{"compound": "dissociation of adsorbed Si2H6 into SiH3SiH2* and H* on Si-terminated Mo3Si(110) bearing 3.7 N(CH3)2 per nm²", "system": "slab cell with a surface area of 1.35 nm²", "method": "r²SCAN+rVV10//rev-vdW-DF2", "remark": "not checked against measurements; the layer rearranges into a higher form than its reference, and a lower one may exist; an adsorbate has partly split; an adsorbed state may be short-lived; the search may have missed a lower arrangement of the layer", "reaction energy E_rxn, non-interacting separate adsorbates [eV]": -0.35}
{"compound": "SiF2(ads) → SiF(ads) + F(ads) on HfSi(210) (Si termination, b < c < a setting)", "method": "r²SCAN+rVV10//rev-vdW-DF2", "remark": "not checked against measurements", "reaction energy E_rxn, non-interacting separate adsorbates [eV]": 0.12}